Simulation summary

Within r2SCAN+rVV10, Tm3S4 [Cmmm] (anion: S) is found to have a ΔE_hydrolysis (to H₂S) of -2.49 eV per H₂O.